Q: What does r2SCAN+rVV10 give for CeSCl (Pbca)?
A: The NN Ce–S separation is 2.81 Å and the NN Ce–Cl separation is 2.90 Å.